First-principles data

PBEsol gives NiAs-type vanadium monophosphide a ΔE_f of -0.92 eV per atom. Measurements on it find a formation enthalpy of -255.2 kJ/mol (298 K, relative to red phosphorus).